DFT results

Q: What does r2SCAN+U give for K2LiMnF6 in C2/m, no. 12?
A: The crystallographic density Dx is 3.19 g/cc and the energy relative to the most stable decomposition products is 17 meV per atom.

Task: estimate the r²SCAN result for Yb2Au in Pnma, no. 62.
Answer: crystallographic density Dx 11.34 g/cc, energy relative to the most stable decomposition products -9 meV per atom, atomization energy per atom 3.21 eV per atom and density of states at the Fermi level 0.99 per eV per atom

Task: estimate the r²SCAN result for HfIrSi in Pnma (no spin).
Answer: crystallographic density Dx 14.07 g/cc, atomization energy per atom 7.21 eV per atom and density of states at the Fermi level 0.58 per eV per atom

Q: What does r2SCAN+rVV10 give for K2AgZnF6 in I4/m, no. 87?
A: The crystallographic density Dx is 4.22 g/cc, the energy relative to the most stable decomposition products is 17 meV per atom and the atomization energy per atom is 3.66 eV per atom.